We ran HSE on interstitial B in 2H-MoTe2 in P63/mmc (with the pure elements as reservoirs) (remark: a lower state may be missing; not checked against measurements) and found that its defect formation energy at mid-gap is 1.20 eV, its favored charge state for the Fermi level at the gap center is 0.00 e, its energy of formation for net charge +1 with the electron chemical potential at the VBM is 0.65 eV, its energy of formation for net charge 0 with the electron chemical potential at the VBM is 1.20 eV and its energy of formation for net charge -1 with the electron chemical potential at the VBM is 1.94 eV.

When the model's 20 Si atoms bonded to two Ge and two Si in the Si in a stack of pseudomorphic Ge on Si(001) is calculated with PBEsol on HSE06 geometries (remark: atoms' shifts narrowly missed their lab check; one small model of the interface; the frozen core made Si's shifts 12% too large in test molecules), the avg. initial-state Si 2p CLS vs. mean BE of interior Si is 0.09 eV, the lower end of the range of initial-state Si 2p binding energy shifts from the average line inside the Si is 0.09 eV and the maximum initial-state contribution to the Si 2p binding-energy shift relative to the average line in the Si interior is 0.09 eV.

We ran ωB97M-V//ωB97X-D3(BJ) on the gas-phase dissociation AsH2(NEtMe)⁻ → AsH2⁻ + NEtMe (remark: not checked against measurements; the ion is at best metastable) and found that its reaction energy for dissociation at 0 K is 0.32 eV.

When an O atom (bonded to 3 In and 1 Ga; 3.59 Å from the defect) at an O vacancy (charge 0; the missing O was bonded to 2 In and 1 Ga; nearest metals In at 1.7 Å, In at 1.8 Å, Ga at 2.4 Å, In at 3.0 Å and Ga at 3.4 Å) in a-InGaZnO (In:Ga:Zn = 3:2:1) is calculated with r²SCAN (remark: such values missed their lab check; a learned potential made the glass), the ¹⁷O QCC (C_Q) is -2.21 MHz and the electric field gradient asymmetry parameter is 0.66.

We ran transition-state theory with Eckart tunneling on PBE0-D3(BJ)//ωB97X-D3(BJ) on the gas-phase silylation TaF5 + SiH4 → Ta(SiH3)F4 + HF (remark: not checked against measurements) and found that its log10 of the high-pressure-limit rate constant (cm³ molecule⁻¹ s⁻¹) at 100 °C is -36.6, its log10 of the high-pressure-limit rate constant (cm³ molecule⁻¹ s⁻¹) at 200 °C is -31.4, its log10 of the high-pressure-limit rate constant (cm³ molecule⁻¹ s⁻¹) at 300 °C is -28.0 and its log10 of the high-pressure-limit rate constant (cm³ molecule⁻¹ s⁻¹) at 400 °C is -25.5.

When an ordered monolayer of the phosphonic acid C12H27O3P (R-PO(OH)2 → RPO3* + H2, R = dodecyl) on pristine Cu(111) is calculated with rev-vdW-DF2 (remark: this kind of calculation missed its lab check; at one density or more, includes a rearrangement of the surface; at one density or more, without spin, though the layer may be magnetic), the most favourable monolayer density in terms of energy per molecule (of 3.64, 4.55 and 5.21) is 4.55 molecules/nm².

We ran ωB97M-V/SMD//B3LYP-D4 on the aqueous cleavage of the In-O bond of In(OH)2(H2O)-OSn(OH)3 (a cluster model of an oxide of In, Ga, Zn or Sn, such as IGZO or ITO) by HF2⁻ (3 further explicit waters, etchant at 1 mol/L, a path on which the metal first binds the new group) (remark: this method missed its lab check; rough, as its top isn't a saddle; the metal has fewer neighbors than in many solids, so may react far more easily than its film; the metal may hold too few waters; ωB97M-V's barriers on metals are below measured ones; forms with a further bridge, which can be much lower, were left out) and found that its gas-phase electronic contribution to the activation free energy at 25 °C is 10.3 kJ mol⁻¹, its contribution of implicit solvation to the free energy of activation at 25 °C is 26.4 kJ mol⁻¹, its ΔZPE‡ at 25 °C is -2.9 kJ mol⁻¹, its ΔH‡_thermal (25 °C, excl. ZPE) is 0.0 kJ mol⁻¹ and its entropic contribution (−TΔS‡) to the Gibbs free energy of activation at 25 °C is -1.0 kJ mol⁻¹.

We ran RPBE//r2SCAN+rVV10 on the etch step (*Si)(*SiH)SiCl2 + HCl(g) → (*Si)SiCl3 + *SiH2 (HCl breaking the Si-Si chain bond; once the site has reacted with 1 HCl) on Si(110), with one H on each top Si atom (1.25 nm² cell) (remark: r2SCAN+rVV10 missed its lab check on barriers) and found that its E(TS) − E(adsorbed reactants) is 1.83 eV, its TS energy relative to isolated reactants is 1.86 eV and its E_a (reverse) is 0.83 eV.

When the reaction Ir(C2H4)2(acac)* + O* → Ir(C2H4)2* + CH3C(O)2CHC(CH3)O* on Ir(211) (acac: acetylacetonate) is calculated with r2SCAN+rVV10//rev-vdW-DF2 (remark: the same calculation in rev-vdW-DF2 missed its lab check; only an estimate, as no saddle converged), the E_act vs. separately adsorbed reactants is 2.15 eV.

When H segregant at the Ta-terminated Ir(111)/WC-type TaN(0001) coincidence interface (one solute atom per 1.02 nm², matched at 16:13 surface cells, rotated by 13.9°, TaN strained by 2.7% and 2.7%) is calculated with GGA-PBEsol (remark: the same calculation in r2SCAN missed its lab check; an idealized interface, with no sites tried inside the TaN; the conductor would break within itself first), the Rice-Wang ΔW_sep per solute, solute retained on the cleaved Ir surface (< 0 embrittling) is -0.33 eV.

We ran LDA on PBEsol geometries on the amorphous phase of Mo₇₂N₁₈O₁₀ (melt-quenched) (remark: a learned potential made the glass) and found that its electronic DOS N(ε_F) per atom is 0.63 states/(eV atom).

We ran one-shot HSE06 on r2SCAN+rVV10 orbitals and geometries on a free-standing (111) film of 5 cation layers cut from polar orthorhombic (Pca21) HfO2 (polar axis c, with 1 × (3 O replaced by 2 N) on each face per 45 Å² cell) (remark: this method missed its lab check; the k-mesh can miss a band edge) and found that its bulk-referenced ionization potential of the positively polarized surface is 7.68 eV and its ionization energy from the bulk VBM at the negative polar surface is 8.44 eV.

We ran r2SCAN molecular dynamics on one impact of a neutral 5 eV F atom on bare Ru(0001) surface (incident along the normal, aimed at a point 0.1 Å from the highest Ru atom, on a line that passes 0.10 Å from Ru at the top and 1.48 Å from Ru 2.0 Å below the top, slab at 0 K) (remark: the total energy wasn't well conserved; one trajectory, not a mean) and found that its maximum E_recoil over all Ru atoms of the slab is 3.82 eV.

When a Ce-on-Ga substitution in zinc indium gallium oxide (ZnInGaO₄) in R3m is calculated with HSE (remark: less sure for a partly filled d or f shell; the host's gap may be too narrow; not checked against measurements), the (0/+1) defect level above the top of the valence band is 2.77 eV and the (0/+1) defect level below the bottom of the conduction band is 0.27 eV.

When [Ni(C₅H₁₀NO₂S)(H₂O)₃]+ in water (octahedral, triplet, ligand bound by 1 amine N, 1 carboxyl O and 1 thioether S; ligand, in any protonation state: L-methioninate) is calculated with ωB97M-V/SMD//B3LYP-D4 with no outer waters, the E(HOMO) is -8.964 eV, the LUMO energy (may be a diffuse state) is 0.560 eV, the implicit-solvent free energy of solvation is -373.8 kJ mol⁻¹ and the dipole moment μ about the centre of mass is 16.49 D.

When the reaction Si2H6* → 2 SiH3* on Si-terminated CoSi2(111) is calculated with optB88-vdW//rev-vdW-DF2 (remark: the same calculation in rev-vdW-DF2 missed its lab check; an adsorbed state has a lower form, perhaps behind a barrier), the activation energy (E_a) relative to the adsorbed reactant state is 0.87 eV.

When an O atom (bonded to 1 In and 3 Ga; to 3 Ga without the defect; 3.74 Å from the defect) at an O vacancy (charge 0; the missing O was bonded to 1 In and 2 Ga; nearest metals Ga at 1.4 Å, Ga at 2.0 Å, In at 2.1 Å, Ga at 3.4 Å and Ga at 3.4 Å) in indium gallium oxide (amorphous, 1 In per 2 Ga) is calculated with LAK on r2SCAN geometries (remark: such values missed their lab check; a learned potential made the glass), the ¹⁷O QCC (C_Q) is 2.29 MHz.

We ran HSE06 on r2SCAN+rVV10 geometries on WSe₂ (4 ML, layer sequence AbA BcB CbC BaB) (sites lettered from the bottom, anions in capitals) (remark: not checked against measurements) and found that its atom-averaged electrostatic potential of layer 2 minus that of layer 1 (counting from the bottom) is -36.7 mV, its atom-averaged electrostatic potential of layer 3 minus that of layer 2 (counting from the bottom) is -1.0 mV and its atom-averaged electrostatic potential of layer 4 minus that of layer 3 (counting from the bottom) is -51.5 mV.

When Ga on Si's site next to interstitial H in alpha-quartz SiO2 in P3221 (charge -1, spin 1/2, about C1 symmetry, nucleus: H with 1 O at 0.98 Å, part of the defect, 2.51 Å from the atom with the most spin) is calculated with HSE (remark: this charge is never the stable one), the ¹H principal hyperfine coupling constant (smallest in magnitude) is -0.82 MHz, the ¹H A-tensor principal component of second-largest magnitude is -2.72 MHz and the largest-magnitude principal value of the ¹H hyperfine tensor is 3.65 MHz.

We ran ωB97M-V//ωB97X-D3(BJ) on dissociative attachment of a free electron to an isolated PO molecule to form P⁻ and O (remark: not checked against measurements) and found that its thermochemical reaction threshold ΔE(0 K) is 5.45 eV.

When the etch step XeF2(g) → F (on 3 Ti) + XeF (on 3 Ti) (XeF2 breaking its Xe-F bond) on bare Ti(0001) surface (1.19 nm² cell) is calculated with rev-vdW-DF2//r2SCAN+rVV10 (remark: not checked against measurements; its electronic state is in doubt; r2SCAN+rVV10's magnetism here may be an artefact), the reaction energy relative to the separated reactants is -5.34 eV.

We ran r²SCAN on W on Ga's site in wurtzite GaN in P63mc (charge +3, atom: W with 4 N at 1.88 Å, part of the defect) and found that its W Bader charge q (ground state) is 2.42 e.

When the Σ17(410)[001] STGB in diamond-cubic C is calculated with r²SCAN (remark: from thin grains and few k-points, so it can be tenths of an eV off), the topmost occupied level with respect to the bulk VBM is -0.40 eV and the E_LUL − E_CBM,bulk is -0.85 eV.

We ran RPBE-D3//r2SCAN+rVV10 on CO₂ on AlN(0001) with 75% of top Al sites capped by NH₂ and 25% by NH₃ (coverage 1.00 per nm², intact) (remark: not checked against measurements; the slab has an unscreened polarization field; at best metastable, as a reacted form is lower in r2SCAN+rVV10) and found that its E_ads (negative for stable adsorption) is -0.22 eV.